Task: estimate the DFT (LDA) result for the CsCl-type LiAg (110) surface (film 9.0 angstroms in thickness).
Answer: work function 3.7 eV